Calculated properties

Within r2SCAN meta-GGA, boron at the carbon position (B_C) (next to 4 W) in TiW₂SiC₄ in P3m1 (1 of 16 replaced) is found to have a substitution energy of 0.49 eV. Within DFT-LDA, the Ru₆ZrSc₅(001) surface in Immm (film 20.2 angstroms in thickness) is found to have a work function Φ of 3.91 eV.